DFT results

[r²SCAN] Hf2V3W [R-3m]: average atomic basin volume of hafnium from Bader analysis = 15.8 Å3, average atomic basin volume of vanadium from Bader analysis = 14.7 Å3, average atomic basin volume of tungsten from Bader analysis = 24.4 Å3
[r²SCAN] TiNb4Mo [P-3m1]: real part of the dielectric constant at a wavelength of 633 nm = -3.8, imaginary part of the dielectric function at 633 nm = 18